{"formula": "monolayer Cl-terminated Si(111) (one Cl per top Si atom) after uptake of a further 6.9 Cl atoms per nm²", "case": "removal of one surface atom as SiCl3(g), in-plane supercell area: 1.15 nm2", "xc": "RPBE//r²SCAN+rVV10", "remark": "not checked against measurements; a rebuilt layer, which a real surface needn't reach; an upper bound", "E_removal (easiest site found, any ligands from the surface) [eV]": 0.70}